Computed values

Na3AlS3 [P21/c] by DFT-r2SCAN → calculated least direct gap 3.96 eV
chromium aluminium carbide MAX phase [No. 194], dilute Ta impurity by DFT-r2SCAN (remark: it replaces Cr) → heat of solution at saturation 1.02 eV, change of volume 6.8 Å³ per solute atom
magnesia, H(i)–Sc(Mg) by DFT-r2SCAN (remark: at or just beyond a band edge in HSE06) → transition level above valence band (0/-1) 6.12 eV
CoBr2 [P-3m1], (10-11) surface, ending in half a plane of Co over Br by r²SCAN+U+rVV10 → calculated gap at face 2.24 eV
CdCu2GeTe2Se2 [No. 5], Mg(Cu) defect by DFT-HSE06 → transition level above valence band (+1/0) 0.79 eV, transition level below conduction band (+1/0) 0.00 eV
Cu3SbSe3 [Pnma], interstitial Cu, in the growth that favours it most by r²SCAN with HSE06 band edges → formation energy with Fermi level in mid gap 0.70 eV
(100) Ti2GdO5 surface [No. 55], terminated by 2 O over Gd by r²SCAN+U → filled surface states above valence top 0.14 eV, tensile surface stress averaged over directions -2.7 N/m
rhombohedral yttrium oxide fluoride, O(i) defect by r²SCAN with HSE06 band edges → unpaired electrons (charge +2) 0.00, unpaired electrons (charge +1) 1, unpaired electrons (charge 0) 0.00, unpaired electrons (charge -1) 1, unpaired electrons (charge -2) 0.00
SnVTe4 [C2/m] by r²SCAN+rVV10 → exfoliation energy 19.9 meV/Å², exfoliation energy 91 meV/atom, exfoliation energy from a better stacking 21.1 meV/Å², layer states at Fermi level 0.40 per eV per atom, layer work function 5.37 eV
Heusler Rh2CuSn [Fm-3m], dilute Ru solute by DFT-r2SCAN (remark: it replaces Rh) → heat of solution at saturation 0.57 eV, change of volume 0.1 Å³ per solute atom
(010) HT-clinoenstatite magnesium metasilicate surface, terminated by half a plane of O over Mg, from the bulk band edges by DFT-r2SCAN → ionization potential 7.95 eV
RuAsSe [No. 4], Cl(Se) defect, 2a (0.35, 0.88, 0.88) by r²SCAN with HSE06 band edges (remark: further charges may be stable) → transition level above valence band (+1/0) 1.37 eV, transition level below conduction band (+1/0) 0.32 eV
Ag2CeI8 [No. 12] by DFT-HSE06 → calculated layer band gap 1.54 eV
carbon [No. 71] by r²SCAN+rVV10 → calculated layer band gap 1.07 eV, calculated layer least direct gap 1.24 eV
zinc-blende SiGe, P(Si)–P(Ge), ordered alloy structure by DFT-HSE06 (remark: P_Ge–P_Si can rearrange into a lower defect) → net spin moment (charge +1) 1 μB, net spin moment (charge 0) 0 μB
monoclinic HfO2 [P21/c], interstitial Cr by r²SCAN with HSE06 band edges → unpaired electrons (charge +5) 1, unpaired electrons (charge +4) 2, unpaired electrons (charge +3) 3, unpaired electrons (charge +2) 4, unpaired electrons (charge +1) 3, unpaired electrons (charge 0) 2
Bi3B5O12 [No. 62], F(O) defect, Wyckoff 4c, x = 0.34, y = 0.25, z = 0.15, in the chemical potential limit that most favors the defect by r²SCAN+rVV10 with HSE06 band edges → formation energy with Fermi level in mid gap 0.21 eV
ZnCdMg2O4 [No. 121], H(i) defect by DFT-HSE06 → transition level above valence band (+1/0) 2.92 eV, transition level below conduction band (+1/0) 0.07 eV
(001) tetragonal strontium hafnium oxide surface [No. 140], terminated by HfO2 over SrO, from the bulk band edges by DFT-r2SCAN → electron affinity 1.02 eV
(1-10) Zn3(HPO4)(SeO3)2·H2O surface [No. 2], terminated by O over half a plane of O, half a plane of Se, H, half a plane of O, ZnSe, O and O, from the bulk band edges by DFT-r2SCAN → ionization potential 7.75 eV
(101) BeHgS2 surface [No. 122], terminated by half a plane of S over Hg by DFT-r2SCAN → surface energy 0.65 J/m²
(010) Al24Pt9Er4 surface [No. 2], terminated by Al over PtAl by DFT-r2SCAN → work function 4.36 eV
B6As [R-3m], B vacancy, site 18h at 0.1 0.9 0.38, in the growth that favours it most by r²SCAN with HSE06 band edges (remark: further charges may be stable) → formation energy with Fermi level at valence band top (charge +3) 3.62 eV, formation energy with Fermi level at valence band top (charge +2) 3.21 eV, formation energy with Fermi level at valence band top (charge +1) 3.42 eV, formation energy with Fermi level at valence band top (charge 0) 4.75 eV, formation energy with Fermi level at valence band top (charge -1) 6.80 eV, formation energy with Fermi level at valence band top (charge -2) 9.70 eV
calcite-type magnesium carbonate, v(O) defect, in the growth environment that most promotes this defect by r²SCAN with HSE06 band edges → formation energy with Fermi level in mid gap 2.71 eV